Simulation summary

Q: What does PBEsol give for w-AlN with 8.33% In on the cation sublattice, ordered as complete columns parallel to c (Al44In4N48 cell relaxed to zero stress, spatially uniform P reversal passing through the layered hexagonal configuration) (remark: not checked against measurements)?
A: The ΔE_sw (switching barrier) is 254.4 meV per formula unit, the reaction energy of polarization switching, E_final − E_initial, without dopant rearrangement is 0.0 meV per formula unit and the spontaneous polarization P_s (half the switched charge along c) is 131.8 μC/cm2.

Task: estimate the r2SCAN result for the Zn-F pair (Zn_Si–F_i) in diamond cubic elemental silicon (charge +1, C1 symmetry, atom: the defect's F, with 1 Si and 1 Zn as neighbours).
Answer: angle at the fluorine atom between its bonds to Si and Zn 164 deg